According to PBEsol, SiC (Imm2) (remark: doubtful: the gap is so narrow that the bands may be crossed or inverted) has a calculated bandgap of 0.1 eV. In the lab, SiC (hexagonal, P63mc) shows a band gap of 3.26 eV.